sapphire (alumina), oxygen vacancy complexed with a fluorine atom occupying an oxygen lattice site, spin-polarized, total moment 0 μB at charge state -1 and 1 μB at charge state -2 / HISS (remark: the same atoms are lower as another defect; such values missed their lab check) / vertical photoionization energy (electron release from charge -2) 2.31 eV / vertical emission energy if radiative (hole capture at charge -2) 7.14 eV